DFT results

Q: What does DD-PBE0 on HSE06 geometries give for interstitial H in diamond cubic Si [Fd-3m] (charge 0, spin 1/2, about D3d symmetry, nucleus: Si with 4 Si at 2.35 to 2.36 Å, 5.69 Å from the atom with the most spin, mean of 6 alike) (remark: this charge is never the stable one; probably depends on the cell's size)?
A: The Voronoi atomic spin population ρ is 0.012 electrons.